Simulation summary

Within transition-state theory on rev-vdW-DF2//r²SCAN+rVV10, bis(cyclopentadienyl)nickel adsorbed on a full inhibitor layer of (dimethylamino)trimethylsilane (bound by SiMe3(NMe2) + H* → SiC3H9* + C2H7N; 2.8 per nm²), less one molecule per cell, on amorphous SiO2 surface bearing 4.1 OH groups per nm² (1.45 nm² cell, gas at 10 Pa) (remark: not checked against measurements; one patch of a glass that a learned potential made; the slab has a lower form; with estimated vibrations) is found to have a log10 of the fractional coverage of physisorbed or chemisorbed intact molecules in equilibrium with the gas at 250 °C, not counting reactions of -7.0.